Calculated properties

Compound, Theory, Remark, Excess energy of Pb on a substitutional site over the most favorable Pb configuration there [eV], Substitutional lead–rhodium vacancy pair energy relative to the most stable lead state there [eV]
diffusive transport of lead in the bulk of rhodium, RPBE, the same calculation in r2SCAN missed its lab check, 0.00, 1.20